DFT results

ZrMoMgC (space group P63mc) was studied in r2SCAN, where its mass per unit volume equals 5.618 g cm⁻³, its mean nearest-neighbour (NN) spacing equals 2.385 Å, its unit cell dimension a equals 3.171 Å, its unit cell dimension c equals 15.17 Å and its mean interatomic distance between zirconium and its 3 nearest neighbouring atoms equals 2.259 Å.